Compound	Symmetry	System	Method	Remark	m_e* [m_0]
orthorhombic K2AuAgO4	Amm2	-	DFT-PBEsol	-	1.09
orthorhombic ZrSn3O8	Immm	-	DFT-PBEsol	-	0.27
orthorhombic Mg2Pb3Se3S2	Imm2	-	TASK	-	0.34
CsRbCa2H6	Fm-3m	-	HSEsol	-	0.45
rhombohedral Sn6B3O9Br2Cl	R3	-	MGGAC	-	0.83
tetragonal Nb2Ir2GaBi	I-42d	-	DFT-r2SCAN	doubtful	0.28
MoReS4	Pm	sheet, 2 layers	r2SCAN+D3(BJ)-ATM	-	1.14
monoclinic SbAs5S3Se6	Cm	-	rev-vdW-DF2	doubtful: the gap is so narrow that the bands may be inverted	0.12
trigonal Ti3SiO8	P3m1	-	DFT-r2SCAN	-	1.31
monoclinic ordered Mg0.4Cd0.4Zn0.2S	Cm	-	r2SCAN+SOC	-	0.23
monoclinic SnPtS2Se2	C2/m	-	rSCAN	-	0.66
tetragonal CaZnSi2N4	I-4	-	DFT-PBEsol	-	0.34
Sn2SiGeS4Se4	P1	-	SCAN	-	0.54
In3Ga2P4Sb	Cm	-	r2SCAN+D3(BJ)-ATM	-	0.07
monoclinic AgCrO3F	C2/m	2D slab, 1 layer	DFT (LDA)	doubtful	4.37
orthorhombic ordered Cd0.4Hg0.6S0.6Se0.4	Imm2	-	r2SCAN+D3(BJ)-ATM	doubtful: the gap is so narrow that the bands may be inverted	0.03